Calculations on GeNi3Si2 in Pmm2, orthorhombic with LAK (remark: doubtful: it includes the strain energy of another functional's geometry) yield a ΔH_f of -0.18 eV/atom.

With DFT-PBEsol, we obtain for Al4CuNi in P3m1, trigonal a ΔH_f of -0.18 eV/atom.

With DFT-r2SCAN, we obtain for CaIr3RhSr in R-3m, rhombohedral (R-3m order with 75% unlike pairs) a cell volume per atom of 18.5 Å³/atom.

With vdW-DF2, we obtain for HfTa2Te6 in C2/m, monoclinic (at 2 GPa) a mean density of states in a window of roughly ±0.2 eV centred on E_F of 0.564 states/eV per atom.

With DFT-r2SCAN, we obtain for Ti4Rh4As3P in Pm a ΔH_f of -1.04 eV/atom.

With DFT-PBEsol, we obtain for IrMn3RhS8 in Cm, monoclinic (at 4 GPa) a magnetization M of 0.78 Bohr magnetons per atom.

With MACE-MPA-0 (machine-learned potential), we obtain for Au3Cu7 in C2/m (+1.2% uniaxial strain along [100]) a cell volume per atom of 14.0 Å³/atom.

Calculations on CHf6N2 in P-31m, trigonal (-1.5% biaxial strain in the (10-10) plane) with DFT (LDA) yield a mean density of states in a window of roughly ±0.2 eV centred on E_F of 0.868 states/eV per atom.

With DFT-r2SCAN, we obtain for Cr3Rh4 in I4/mmm, tetragonal (-3% biaxial strain in the (001) plane) a mean density of states in a window of roughly ±0.2 eV centred on E_F of 0.906 states/eV per atom, a total energy per atom referenced to zero strain of 34.73 meV/atom and a ⟨σ_∥⟩ (tension positive) of -14.56 GPa.

Calculations on Pd3Si4Y2Zn in P-4m2, tetragonal (+2% biaxial strain in the (001) plane, other dimensions held) with DFT-r2SCAN yield a nearest-neighbor distance averaged over all atoms of 2.592 Å, a minimum first-shell distance around Y of 3.161 Å and a longest Y bond length in the first coordination shell of 3.308 Å.

Calculations on NiSeTl in C2/m, monoclinic with r2SCAN+rVV10 yield a mean density of states in a window of roughly ±0.2 eV centred on E_F of 0.278 states/eV per atom.

Calculations on GePdPt3Si3 in R3m, rhombohedral with r2SCAN-L yield a cell volume per atom of 15.4 Å³/atom.